crystal & symmetry & method & electron DOS mass [m_e] & lightest principal electron mass [m_e] & largest principal value of the conduction-band effective mass tensor [m_e] & energy separation to the next conduction band at the CBM [eV] & hole density-of-states effective mass [m_e] & hole effective mass in the lightest direction [m_e] \\
\hline
tetragonal HfBa$_2$O$_4$ & I4/mmm, #139 & r2SCAN & 0.56 & 0.49 & 0.78 & 0.26 & 4.95 & 0.94 \\
orthorhombic PdSr$_2$O$_3$ & Immm, #71 & r2SCAN & 2.06 & 0.18 & 13.09 & 2.94 & 6.44 & 0.65 \\
cubic SnNiYLi & F$\bar{4}$3m, #216 & r²SCAN+rVV10 & 4.43 & 0.78 & 0.78 & 2.40 & 1.92 & 0.34 \\
orthorhombic Cu$_2$SrGeSe$_4$ & Ama2, #40 & r²SCAN+rVV10 & 0.37 & 0.35 & 0.42 & 1.07 & 1.04 & 0.77 \\